Simulation summary

reaction Ir(MeCp)(chd)* → Ir(MeCp)* + chd* on Ir(211) precovered with 7.7 NH per nm², 1.82 nm² cell, chd: 1,3-cyclohexadiene / optB88-vdW//rev-vdW-DF2 (remark: the same calculation in rev-vdW-DF2 missed its lab check on clean surfaces' barriers; the barrier may be far too high, as the path may not begin at the reactant's lowest pose; a lower path may have been missed; DFT didn't follow the whole path) / apparent activation energy relative to the gas-phase reactant 0.06 eV
cleavage of SiCl4* into SiCl3* + Cl* on a NiSi2(111) slab terminated by Si and pre-covered by 5.2 CH2CHCH2 per nm², 1.15 nm² cell / rev-vdW-DF2 (remark: this method missed its lab check on clean surfaces' barriers; the layer has a lower arrangement that the search missed; the surface itself rearranges; the search may have missed a lower arrangement of the layer; the barrier may be too low, as DFT didn't follow the whole path) / apparent activation energy relative to the gas-phase reactant 1.73 eV
the reaction Ti(CH3CH(CH3)O)4* → Ti(CH3CH(CH3)O)3(CH3C(CH3)O)* + H* on Si-terminated C54-TiSi2(111) precovered with 2.8 CH3CH(CH3)O per nm², 1.82 nm² cell / RPBE//rev-vdW-DF2 (remark: the surface itself rearranges; the search may have missed a lower arrangement of the layer) / apparent activation energy relative to the gas-phase reactant 2.79 eV
reaction Ru(chd)(CO)3* → Ru(cyclo[CH2CHCHCHCHCH])(CO)3* + H* on Ru(10-15) precovered with 11.8 H per nm², 1.69 nm² cell, chd: 1,3-cyclohexadiene / rev-vdW-DF2 (remark: this method missed its lab check on clean surfaces' barriers) / apparent activation energy relative to the gas-phase reactant -1.74 eV
the reaction AlH3(N(CH3)3)* → AlH2(N(CH3)3)* + H* on Al-terminated γ-TiAl(110) precovered with 3.7 N(CH3)2 per nm², 1.37 nm² cell / optB88-vdW//rev-vdW-DF2 (remark: the same calculation in rev-vdW-DF2 missed its lab check on clean surfaces' barriers; the layer rearranges into a higher form than its reference, and a lower one may exist) / apparent activation energy relative to the gas-phase reactant -1.27 eV / change in transition-state energy from the clean surface, with both energies relative to the gas 0.28 eV
reaction MoH2Cp2* → MoHCp2* + H* on Mo(110) precovered with 10.3 CO per nm², 1.75 nm² cell / rev-vdW-DF2 (remark: this method missed its lab check on clean surfaces' barriers; any barrier to entering the layer is left out) / apparent activation energy relative to the gas-phase reactant -1.41 eV
Si3H8* → SiH3SiH2* + SiH3* on Cl-precovered, Si-terminated NbSi2(10-12) (9.1 Cl/nm²), 1.53 nm² cell / RPBE//rev-vdW-DF2 (remark: the layer has a lower arrangement that the search missed; the surface itself rearranges; the layer rearranges into a higher form than its reference, and a lower one may exist; the search may have missed a lower arrangement of the layer; may include a further rebuilding of the surface; getting through the layer probably has a higher barrier; only an estimate, as no saddle converged) / apparent activation energy relative to the gas-phase reactant 2.87 eV
SiHI3(a) → SiHI2(a) + I(a) on the Si-terminated (110) face of Mo5Si3 / RPBE//rev-vdW-DF2 (remark: it probably has a faster way to split; DFT didn't follow the whole path) / apparent activation energy relative to the gas-phase reactant 0.59 eV
the reaction HCOOH* → CHOH* + O* on Rh(211) precovered with 1.7 (EtCp) per nm², 1.78 nm² cell / rev-vdW-DF2 (remark: this method missed its lab check on clean surfaces' barriers; any barrier to entering the layer is left out) / apparent activation energy relative to the gas-phase reactant -0.15 eV
cleavage of TaBr5* into TaBr4* + Br* on a TaSi2(10-12) slab terminated by Si and pre-covered by 3.9 N(CH3)2 per nm², 1.53 nm² cell / RPBE//rev-vdW-DF2 (remark: the surface itself rearranges) / apparent activation energy relative to the gas-phase reactant 1.70 eV
reaction CoCp2* → Co(Cp)* + (Cp)* on Co/Si-terminated CoSi(100) precovered with 10.2 H per nm², 1.56 nm² cell / optB88-vdW//rev-vdW-DF2 (remark: the same calculation in rev-vdW-DF2 missed its lab check on clean surfaces' barriers; a lower path may have been missed; DFT didn't follow the whole path) / apparent activation energy relative to the gas-phase reactant 0.02 eV
NH3* → NH2* + H* on Al/Co-terminated CoAl(110) with 6.6 preadsorbed AlCl per nm², 0.91 nm² cell / rev-vdW-DF2 (remark: this method missed its lab check on clean surfaces' barriers; any barrier to entering the layer is left out) / apparent activation energy relative to the gas-phase reactant 0.19 eV
Al(CH3)2Cl* → Al(CH3)Cl* + CH3* step on Al-terminated RuAl(100) already holding 1.9 PF3* per nm², 1.07 nm² cell / rev-vdW-DF2 (remark: this method missed its lab check on clean surfaces' barriers; the surface itself rearranges) / apparent activation energy relative to the gas-phase reactant -1.23 eV / change in transition-state energy from the clean surface, with both energies relative to the gas -0.33 eV
reaction AlH3(N(CH3)3)* → AlH2(N(CH3)3)* + H* on Al-terminated Al3Ta(110) precovered with 7.2 Cl per nm², 1.4 nm² cell / RPBE//rev-vdW-DF2 (remark: the layer has a lower arrangement that the search missed; the surface itself rearranges; may include a further rebuilding of the surface) / apparent activation energy relative to the gas-phase reactant 0.04 eV
reaction Ni(iPr-amd)2* → Ni(iPr-amd)* + iPr-amd* on Al/Ni-terminated NiAl(110) precovered with 2.4 CH3 per nm², 1.64 nm² cell, iPr-amd: N,N'-diisopropylacetamidinate / optB88-vdW//rev-vdW-DF2 (remark: the same calculation in rev-vdW-DF2 missed its lab check on clean surfaces' barriers; any barrier to entering the layer is left out; only an estimate, as no saddle converged) / apparent activation energy relative to the gas-phase reactant -2.12 eV
elementary step MoBr4* → MoBr3* + Br* on tetragonal MoSi2(112) (Si termination) with CH3 pre-adsorbed at 6.5 per nm², 1.24 nm² cell / RPBE//rev-vdW-DF2 (remark: the layer has a lower arrangement that the search missed; the surface itself rearranges; the layer rearranges into a higher form than its reference, and a lower one may exist; may include a further rebuilding of the surface) / apparent activation energy relative to the gas-phase reactant 3.84 eV